When Al$_4$NAs$_3$ (Amm2, no. 38) (+1% (010) biaxial strain) is calculated with DFT (r2SCAN), the longest As–neighbour distance in the first coordination sphere is 2.496 Å and the out-of-plane strain ε$_⊥$ for the (010) orientation is -0.557 %.